Calculated properties

LaCo (#194) by r²SCAN → formation energy -0.1 eV/atom
CsLiPtSe<sub>3</sub> (#11) by vdW-DF-cx → volume 25 Å³/atom
CaPd<sub>2</sub>As<sub>2</sub> (#139) by r2SCAN+rVV10 → density 7.16 g/cm³, energy above competing phases 14 meV/atom, cohesive energy 4.25 eV/atom, states at Fermi level 0.35 per eV per atom
KVMo<sub>2</sub>O<sub>8</sub> (#164) by r2SCAN+rVV10 → formation energy -2.3 eV/atom
CoTiF<sub>8</sub> (#8) by r2SCAN+U → largest atomic moment 3.24 μB, magnetisation 0.00 T, lead of parallel spins over the best other order -137 meV per magnetic atom
K<sub>2</sub>SrHfO<sub>4</sub> (#13) by r²SCAN → net magnetic moment 0.0 μB/atom
RaYCuSe<sub>3</sub> (#63) by r²SCAN → net magnetic moment 0.0 μB/atom
half-Heusler LiAlSi by r2SCAN+rVV10 → formation energy -0.2 eV/atom
NH<sub>4</sub>HPCl<sub>3</sub> (#12) by r2SCAN+D4 → formation energy -0.6 eV/atom
CuAu I by r²SCAN → density 14.89 g/cm³, energy above competing phases -24 meV/atom, cohesive energy 3.71 eV/atom, states at Fermi level 0.28 per eV per atom; vs experiment: CuAu (tetra-auricupride, P4/mmm): density 15.03 g/cm³
CdMnI<sub>4</sub> (#12) by r2SCAN+rVV10 → largest atomic moment 4.56 μB, magnetisation 0.00 T, lead of parallel spins over the best other order -3 meV per magnetic atom
Mn<sub>2</sub>Rh<sub>4</sub>PtAlB<sub>2</sub> (#26) by r²SCAN → formation energy -0.7 eV/atom
Cs<sub>2</sub>Hg<sub>3</sub>Te<sub>4</sub> (#135) by r2SCAN+rVV10 → formation energy -0.6 eV/atom
Be<sub>2</sub>SiO<sub>4</sub> (beryllium orthosilicate) (#58) by r²SCAN → net magnetic moment 0.0 μB/atom
CsCoF<sub>3</sub> (#194) by r2SCAN+U → density 4.57 g/cm³, energy above competing phases 17 meV/atom
TlSrHfF<sub>7</sub> (#63) by r²SCAN → net magnetic moment 0.0 μB/atom